DFT results

Mg5CdSeTe5 in Cm / PBEsol / directionally averaged hole effective mass (harmonic mean) 0.463 mₑ / mixing energy relative to Cd6SeTe5 and Mg6SeTe5 in the Cm structure 3.791 meV atom⁻¹
Sc2AlBiO6 in R3 / PBEsol / mean electronic dielectric constant ε∞ 5.489 / orientationally averaged refractive index in the long-wavelength limit 2.343 / optical birefringence (extraordinary minus ordinary) -0.029
(10-10)-oriented manganese bismuth surface in P6_3/mmc, 11.0 Å thick layer / r2SCAN / vacuum work function 4.33 eV
(11-20)-oriented PdAu surface in R-3m, 4.3 Å thick layer / PBE / mean distance to the closest neighbouring atom 2.766 Å / slab thickness d between the centres of the outermost atoms 2.831 Å / shortest interatomic distance d_min 2.657 Å